A surface N atom (bonded to 3 Ti, and to Mg of the adsorbate; level with the adsorbate-free surface's top heavy atom) beside the adsorbed product of the step N-H* + MgCp2 → N-Mg(C5H5)* + CpH on NH-terminated TiN(111) (1 ML of NH on the sites of the next N layer) (θ = 1.08 nm⁻²) was studied in r2SCAN on r2SCAN+rVV10 geometries (remark: an idealized termination; the product may have lower forms), where its initial-state Bader charge of N (no core hole) equals -1.57 e and its QTAIM charge of N in the presence of the core hole, including the hole's charge equals -1.37 e.
Within r2SCAN on r2SCAN+rVV10 geometries, an N atom (bonded to 2 C and Hf) of intact adsorbed Hf(NEtMe)4 on bare Mo(110) slab (θ = 0.65 nm⁻²) is found to have an initial-state Bader charge of N (no core hole) of -1.30 e.
The (B$_{\mathrm{N}}$–H$_{\mathrm{i}}$) defect complex in h-BN in P6$_{3}$/mmc (at the measured lattice, charge +1, atom: N with 3 B at 1.40 to 1.48 Å, 2.2 Å from the defect) was studied in r2SCAN, where its ground-state partial charge on nitrogen from Bader analysis equals -2.18 e and its N Bader charge variation ΔQ with respect to the perfect lattice equals 0.04 e.
A surface N atom (bonded to H and Al, and to Si of the adsorbate; accepting an H bond from N; level with the adsorbate-free surface's top heavy atom) beside the adsorbed product of the step N-H* + SiCl4 → N-SiCl3* + HCl on AlN (10-10) face with all top aluminum sites singly occupied by NH$_{2}$ and all top nitrogen sites singly occupied by hydrogen (θ = 1.08 nm⁻²) was studied in r2SCAN on r2SCAN+rVV10 geometries (remark: the product may have lower forms), where its initial-state Bader charge of N (no core hole) equals -1.96 e and its QTAIM charge of N in the presence of the core hole, including the hole's charge equals -1.57 e.
An N atom (in H3N2; bonded to H and N, and to 2 Cu of the surface) of the adsorbed product of the step N2H4 → NHNH2* + H* (N2H4 dissociates at a bond to H) on bare Cu(111) (coverage 1.14 per nm²) was studied in r2SCAN on r2SCAN+rVV10 geometries (remark: the product may have lower forms), where its initial-state Bader charge of N (no core hole) equals -0.83 e, its QTAIM charge of N in the presence of the core hole, including the hole's charge equals -0.85 e and its Bader electrons gained by the adsorbate upon core-hole creation (overestimates the charge transfer) equals 0.57.
An N atom (bonded to 2 C and Si) of intact adsorbed SiH3(NEt2) on Ru(0001) fully covered with fcc-site H (θ = 0.99 nm⁻²) was studied in r2SCAN on r2SCAN+rVV10 geometries, where its initial-state Bader charge of N (no core hole) equals -1.48 e, its QTAIM charge of N in the presence of the core hole, including the hole's charge equals -1.31 e and its Bader electrons gained by the adsorbate upon core-hole creation (overestimates the charge transfer) equals 0.57.
The (Ge$_{\mathrm{Zr}}$–N$_{\mathrm{O}}$) defect complex in baddeleyite (O$_{2}$Zr) (charge +1, on the O site with 3 Zr at 2.05 to 2.16 Å, atom: N with 1 O at 1.49 Å, 1 Ge at 1.88 Å and 2 Zr at 2.26 to 2.44 Å, part of the defect) was studied in r2SCAN, where its ground-state partial charge on nitrogen from Bader analysis equals -0.87 e.
Within r2SCAN, an added nitrogen atom in amorphous W$_{36}$Si$_{14}$N$_{50}$ (in one cell, at the most stable site, with nearby atoms Si 1.69, Si 1.74, W 2.15, W 2.30 Å away) (remark: a learned potential made the glass) is found to have a Bader charge on N of -1.97 e, an est. partial vol. of N of 4.6 Å3, a change in the cell's magnetic moment on adding N of -0.64 μB and a displacement of the most displaced host atom (N) of 1.23 Å.
Sc on Ga's site next to a vacancy of Ga in wurtzite GaN in P63mc (charge -3) was studied in r2SCAN, where its QTAIM charge of a single N atom 1.4 Å away from the defect centre equals -1.62 e, its QTAIM charge of a single N atom 2.1 Å away from the defect centre equals -1.60 e, its average partial charge from Bader analysis of 2 nitrogen atoms 2.7 Å away from the defect center equals -1.68 e, its average partial charge from Bader analysis of 2 gallium atoms 2.8 Å away from the defect center equals 1.60 e, its average partial charge from Bader analysis of 2 nitrogen atoms 3.2 Å away from the defect center equals -1.58 e and its average partial charge from Bader analysis of 2 gallium atoms 3.5 Å away from the defect center equals 1.61 e.
A surface N atom (bonded to H and Si, and to Si of the adsorbate; donating an H bond to N; level with the adsorbate-free surface's top heavy atom) beside the adsorbed product of the step N-H* + SiH3(NSi2H6) → N-SiH2(NSi2H6)* + H2 on (0001)-oriented β-Si$_{3}$N$_{4}$ with surface concentrations of 6.0 × 10¹⁴ NH$_{2}$/cm² and 6.0 × 10¹⁴ NH/cm² (θ = 0.67 nm⁻²) was studied in r2SCAN on r2SCAN+rVV10 geometries (remark: the product may have lower forms), where its initial-state Bader charge of N (no core hole) equals -2.03 e and its QTAIM charge of N in the presence of the core hole, including the hole's charge equals -1.60 e.